| Compound | Space group | Case | Method | Result |
|---|---|---|---|---|
| TaB2 | P6/mmm, no. 191 | migration of the manganese interstitial | r2SCAN | μ(Mn) in the lowest-energy state 0 μB; defect relaxation volume in the ground state 18.7 Å3; shortest Mn-B distance in the lowest-energy state 1.91 Å |
| Nb2N | P-31m | Mn migration by the vacancy mechanism, on Nb's site, paired with a vacancy of Nb | optB86b-vdW on r2SCAN geometries | μ(Mn) in the lowest-energy state 2.58 μB |
| Re | P63/mmc | Mn migration by the vacancy mechanism, on Re's site, paired with a vacancy of Re | PBEsol on r2SCAN geometries | magnetic moment of Mn at the transition state 0.64 μB |
| AlV2C | P63/mmc, no. 194 | substitutional manganese impurity at the aluminum site | PBEsol on r2SCAN geometries | local magnetic moment on Mn 2.83 μB |